{"formula": "NiGeSb", "sg": "Pca2₁", "xc": "r²SCAN", "density [g/cm³]": 7.76, "formation energy ΔEcp relative to the most competing phases [meV atom⁻¹]": 165, "cohesion energy [eV per atom]": 3.71, "DOS at EF [per eV per atom]": 0.36}
{"formula": "NaMgH₃", "sg": "R3̄", "xc": "r²SCAN", "density [g/cm³]": 1.41, "formation energy ΔEcp relative to the most competing phases [meV atom⁻¹]": 15, "cohesion energy [eV per atom]": 2.24}
{"formula": "BaPb3", "sg": "Pm-3m", "xc": "r2SCAN+rVV10", "density [g/cm³]": 9.70, "formation energy ΔEcp relative to the most competing phases [meV atom⁻¹]": 23, "cohesion energy [eV per atom]": 3.36, "DOS at EF [per eV per atom]": 0.20, "expt.": "BaPb3 (Mg3In type, R-3m): density = 9.62 g/cm³ (single crystal, X-ray density, single-crystal X-ray diffraction)"}
{"formula": "Ba₃PtO", "sg": "Cmcm", "xc": "r2SCAN+rVV10", "density [g/cm³]": 7.20, "formation energy ΔEcp relative to the most competing phases [meV atom⁻¹]": 133, "cohesion energy [eV per atom]": 4.53, "DOS at EF [per eV per atom]": 0.62}
{"formula": "Mg₂Zr₂Nb₃B₁₂", "sg": "R3̄m", "xc": "r²SCAN", "density [g/cm³]": 5.44, "formation energy ΔEcp relative to the most competing phases [meV atom⁻¹]": 31, "cohesion energy [eV per atom]": 6.43, "DOS at EF [per eV per atom]": 0.26}
{"formula": "Rh2FeIn", "sg": "Fm-3m", "xc": "r²SCAN", "density [g/cm³]": 10.46, "cohesion energy [eV per atom]": 4.84, "DOS at EF [per eV per atom]": 1.016}
{"formula": "Ti3Nb7Ge6", "sg": "P-62m", "xc": "r²SCAN", "density [g/cm³]": 7.58, "cohesion energy [eV per atom]": 5.70, "DOS at EF [per eV per atom]": 0.58}
{"formula": "Y₂MgSe₄ spinel", "xc": "r²SCAN", "density [g/cm³]": 4.37, "formation energy ΔEcp relative to the most competing phases [meV atom⁻¹]": 2, "cohesion energy [eV per atom]": 4.85}
{"formula": "ZrCu₂P₂", "sg": "P3̄m1", "xc": "r2SCAN+rVV10", "density [g/cm³]": 6.10, "formation energy ΔEcp relative to the most competing phases [meV atom⁻¹]": -91, "cohesion energy [eV per atom]": 5.05, "DOS at EF [per eV per atom]": 0.12}
{"formula": "Nd₄Ni₂PbSb₃", "sg": "R3m", "xc": "r²SCAN", "density [g/cm³]": 7.72, "formation energy ΔEcp relative to the most competing phases [meV atom⁻¹]": 75, "DOS at EF [per eV per atom]": 0.32}
{"formula": "K₄Na₅Lu₉O₁₈", "sg": "P31m", "xc": "r²SCAN", "density [g/cm³]": 6.96, "formation energy ΔEcp relative to the most competing phases [meV atom⁻¹]": 12, "cohesion energy [eV per atom]": 5.75}
{"formula": "Cs2BeGeO4", "sg": "F-43m", "xc": "r²SCAN", "density [g/cm³]": 5.46, "cohesion energy [eV per atom]": 4.62}
{"formula": "ThIr", "sg": "Pm-3m", "xc": "GGA-PBE", "density [g/cm³]": 15.40, "formation energy ΔEcp relative to the most competing phases [meV atom⁻¹]": 293, "cohesion energy [eV per atom]": 7.52, "DOS at EF [per eV per atom]": 0.80}
{"formula": "ThAu₂", "sg": "P6/mmm", "xc": "r²SCAN", "density [g/cm³]": 15.23, "formation energy ΔEcp relative to the most competing phases [meV atom⁻¹]": -62, "cohesion energy [eV per atom]": 5.04, "DOS at EF [per eV per atom]": 0.53}
{"formula": "ordered In₀.₅Ga₀.₅F₃", "sg": "R3̄", "xc": "r²SCAN", "density [g/cm³]": 4.77, "formation energy ΔEcp relative to the most competing phases [meV atom⁻¹]": -6, "cohesion energy [eV per atom]": 4.17}
{"formula": "behierite (TaBO₄)", "xc": "r²SCAN", "density [g/cm³]": 8.00, "formation energy ΔEcp relative to the most competing phases [meV atom⁻¹]": -64, "cohesion energy [eV per atom]": 7.14, "expt.": "density = 7.86 g/cm³ (behierite)"}
{"formula": "Ag2CrO2", "sg": "P-3m1", "xc": "r²SCAN", "density [g/cm³]": 7.64, "formation energy ΔEcp relative to the most competing phases [meV atom⁻¹]": 8, "cohesion energy [eV per atom]": 4.31, "DOS at EF [per eV per atom]": 0.34}
{"formula": "Li4Be2CO2", "sg": "P-3m1", "xc": "r²SCAN", "density [g/cm³]": 2.20, "formation energy ΔEcp relative to the most competing phases [meV atom⁻¹]": 115, "cohesion energy [eV per atom]": 4.33}
{"formula": "Fe₃Al", "sg": "Fm3̄m", "xc": "r²SCAN", "density [g/cm³]": 6.67, "cohesion energy [eV per atom]": 4.54, "DOS at EF [per eV per atom]": 1.13, "expt.": "density = 6.72 g/cm³"}
{"formula": "SrMgP₂O₇", "sg": "P1̄", "xc": "r2SCAN+rVV10", "density [g/cm³]": 3.65, "cohesion energy [eV per atom]": 5.74}
{"formula": "LaTaC₂", "sg": "R3̄m", "xc": "r²SCAN", "density [g/cm³]": 9.78, "formation energy ΔEcp relative to the most competing phases [meV atom⁻¹]": 193, "cohesion energy [eV per atom]": 7.08, "DOS at EF [per eV per atom]": 0.25}
{"formula": "RhBi₂", "sg": "Fm3̄m", "xc": "GGA-PBE", "density [g/cm³]": 11.32, "formation energy ΔEcp relative to the most competing phases [meV atom⁻¹]": 41, "cohesion energy [eV per atom]": 3.74, "DOS at EF [per eV per atom]": 0.64, "expt.": "RhBi2 (arsenopyrite, P21/c): density = 11.79 g/cm³ (298 K)"}
{"formula": "Rb₃MgH₅", "sg": "I4/mcm", "xc": "r²SCAN", "density [g/cm³]": 2.48, "formation energy ΔEcp relative to the most competing phases [meV atom⁻¹]": 15, "cohesion energy [eV per atom]": 2.03}
{"formula": "La₂AlSi₂", "sg": "Cmcm", "xc": "r²SCAN", "density [g/cm³]": 4.92, "formation energy ΔEcp relative to the most competing phases [meV atom⁻¹]": 29, "DOS at EF [per eV per atom]": 0.42}
{"formula": "LiLu2Ru", "sg": "Fm-3m", "xc": "r²SCAN", "density [g/cm³]": 9.84, "cohesion energy [eV per atom]": 4.46, "DOS at EF [per eV per atom]": 0.61}
{"formula": "Pr₄Y₅Pt₆", "sg": "R3", "xc": "r²SCAN", "density [g/cm³]": 9.44, "formation energy ΔEcp relative to the most competing phases [meV atom⁻¹]": 28, "DOS at EF [per eV per atom]": 1.00}
{"formula": "Zr3Cu4Si4", "sg": "Immm", "xc": "r²SCAN", "density [g/cm³]": 6.51, "cohesion energy [eV per atom]": 5.29, "DOS at EF [per eV per atom]": 0.436}
{"formula": "SmErRh2Ga4", "sg": "Amm2", "xc": "r²SCAN", "density [g/cm³]": 9.17, "DOS at EF [per eV per atom]": 0.62}
{"formula": "ThZr₃Sb", "sg": "I4/mmm", "case": "treated as non-magnetic", "xc": "r2SCAN+rVV10", "density [g/cm³]": 8.13, "cohesion energy [eV per atom]": 5.90, "DOS at EF [per eV per atom]": 0.79}
{"formula": "hexagonal Li2O2", "sg": "P63/mmc", "xc": "r²SCAN", "density [g/cm³]": 2.38, "formation energy ΔEcp relative to the most competing phases [meV atom⁻¹]": -38, "expt.": "density = 2.363 g/cm³ (hexagonal)"}
{"formula": "NaAlPo₂", "sg": "I4/mcm", "xc": "r2SCAN+rVV10", "density [g/cm³]": 6.28, "formation energy ΔEcp relative to the most competing phases [meV atom⁻¹]": -32, "cohesion energy [eV per atom]": 3.02}
{"formula": "Th₂Os₂Pb", "sg": "Cmmm", "xc": "r²SCAN", "density [g/cm³]": 14.31, "cohesion energy [eV per atom]": 6.44, "DOS at EF [per eV per atom]": 0.868}